Calculated properties

Q: What does r2SCAN meta-GGA give for Hf<sub>2</sub>CoZn (space group #123)?
A: The cell volume per atom is 16.9 A^3/atom.